| Formula | Space group | Theory | Magnetic moment [μB per atom] |
|---|---|---|---|
| Na₃VS₄ (sodium tetrathiovanadate) | I4̄3m | GGA-PBE | 0.0 |